DFT results

scalar-relativistic r²SCAN run on single gas-phase pair of neutral F and Bi atoms, lowest unrestricted SCF solution located finished: expectation value of the total spin-squared operator S² at r = 1.2 Å = 2.01, expectation value of the total spin-squared operator S² at r = 1.3 Å = 2.01, expectation value of the total spin-squared operator S² at r = 1.4 Å = 2.01, expectation value of the total spin-squared operator S² at r = 1.5 Å = 2.01, expectation value of the total spin-squared operator S² at r = 1.6 Å = 2.01, expectation value of the total spin-squared operator S² at r = 1.8 Å = 2.01
scalar-relativistic r²SCAN run on an isolated pair of neutral In and Cs atoms, lowest electronic state found, spin-unrestricted finished: expectation value of the total spin-squared operator S² at r = 0.35 Å = 2.01, expectation value of the total spin-squared operator S² at r = 0.4 Å = 2.01, expectation value of the total spin-squared operator S² at r = 0.45 Å = 2.01, expectation value of the total spin-squared operator S² at r = 0.5 Å = 2.01, expectation value of the total spin-squared operator S² at r = 0.6 Å = 1.51, expectation value of the total spin-squared operator S² at r = 0.7 Å = 2.00
scalar-relativistic r²SCAN run on an isolated pair of neutral Na and Ca atoms, lowest electronic state found, spin-unrestricted finished: expectation value of the total spin-squared operator S² at r = 0.4 Å = 0.75, expectation value of the total spin-squared operator S² at r = 0.45 Å = 1.24, expectation value of the total spin-squared operator S² at r = 0.5 Å = 3.75, expectation value of the total spin-squared operator S² at r = 0.6 Å = 3.75, expectation value of the total spin-squared operator S² at r = 0.7 Å = 3.75, expectation value of the total spin-squared operator S² at r = 0.8 Å = 0.77
scalar-relativistic r²SCAN run on single gas-phase pair of neutral Cs and Os atoms, lowest unrestricted SCF solution located finished: expectation value of the total spin-squared operator S² at r = 1.5 Å = 0.76, expectation value of the total spin-squared operator S² at r = 1.6 Å = 0.75, expectation value of the total spin-squared operator S² at r = 1.8 Å = 0.75, expectation value of the total spin-squared operator S² at r = 2 Å = 0.76, expectation value of the total spin-squared operator S² at r = 2.2 Å = 3.81, expectation value of the total spin-squared operator S² at r = 2.4 Å = 3.81
scalar-relativistic r²SCAN run on an isolated pair of neutral Ne and Ir atoms, lowest electronic state found, spin-unrestricted finished: expectation value of the total spin-squared operator S² at r = 0.6 Å = 0.77, expectation value of the total spin-squared operator S² at r = 0.7 Å = 0.77, expectation value of the total spin-squared operator S² at r = 0.8 Å = 0.93, expectation value of the total spin-squared operator S² at r = 0.9 Å = 1.05, expectation value of the total spin-squared operator S² at r = 1 Å = 0.79, expectation value of the total spin-squared operator S² at r = 1.1 Å = 0.76
scalar-relativistic r²SCAN run on single gas-phase pair of neutral Zn and Kr atoms, lowest unrestricted SCF solution located finished: expectation value of the total spin-squared operator S² at r = 3.25 Å = 0.00, expectation value of the total spin-squared operator S² at r = 3.5 Å = 0.00
scalar-relativistic r²SCAN run on single gas-phase pair of neutral Cu and Ga atoms, lowest unrestricted SCF solution located finished: expectation value of the total spin-squared operator S² at r = 2 Å = 0.00
scalar-relativistic r²SCAN run on an isolated pair of neutral Cd and Ta atoms, lowest electronic state found, spin-unrestricted finished: expectation value of the total spin-squared operator S² at r = 0.9 Å = 8.76, expectation value of the total spin-squared operator S² at r = 1 Å = 8.76, expectation value of the total spin-squared operator S² at r = 1.1 Å = 8.76, expectation value of the total spin-squared operator S² at r = 1.2 Å = 8.76, expectation value of the total spin-squared operator S² at r = 1.3 Å = 8.76, expectation value of the total spin-squared operator S² at r = 1.4 Å = 8.76
scalar-relativistic r²SCAN run on single gas-phase pair of neutral He and Lu atoms, lowest unrestricted SCF solution located finished: expectation value of the total spin-squared operator S² at r = 0.8 Å = 0.79, expectation value of the total spin-squared operator S² at r = 0.9 Å = 0.80, expectation value of the total spin-squared operator S² at r = 1 Å = 0.81, expectation value of the total spin-squared operator S² at r = 1.1 Å = 0.82, expectation value of the total spin-squared operator S² at r = 1.2 Å = 0.84, expectation value of the total spin-squared operator S² at r = 1.3 Å = 0.85
scalar-relativistic r²SCAN run on an isolated pair of neutral Cu and Hf atoms, lowest electronic state found, spin-unrestricted finished: expectation value of the total spin-squared operator S² at r = 1.4 Å = 3.79, expectation value of the total spin-squared operator S² at r = 1.5 Å = 3.76, expectation value of the total spin-squared operator S² at r = 1.6 Å = 3.76, expectation value of the total spin-squared operator S² at r = 1.8 Å = 3.77, expectation value of the total spin-squared operator S² at r = 2 Å = 1.50, expectation value of the total spin-squared operator S² at r = 2.2 Å = 1.48
scalar-relativistic r²SCAN run on single gas-phase pair of neutral Zr and Au atoms, lowest unrestricted SCF solution located finished: expectation value of the total spin-squared operator S² at r = 0.8 Å = 0.77, expectation value of the total spin-squared operator S² at r = 0.9 Å = 3.77, expectation value of the total spin-squared operator S² at r = 1 Å = 3.77, expectation value of the total spin-squared operator S² at r = 1.1 Å = 3.77, expectation value of the total spin-squared operator S² at r = 1.2 Å = 3.77, expectation value of the total spin-squared operator S² at r = 1.3 Å = 3.76
scalar-relativistic r²SCAN run on an isolated pair of neutral F and Ni atoms, lowest electronic state found, spin-unrestricted finished: expectation value of the total spin-squared operator S² at r = 0.9 Å = 0.75, expectation value of the total spin-squared operator S² at r = 1 Å = 0.76, expectation value of the total spin-squared operator S² at r = 1.1 Å = 0.76, expectation value of the total spin-squared operator S² at r = 1.2 Å = 0.76, expectation value of the total spin-squared operator S² at r = 1.3 Å = 0.79, expectation value of the total spin-squared operator S² at r = 1.4 Å = 0.84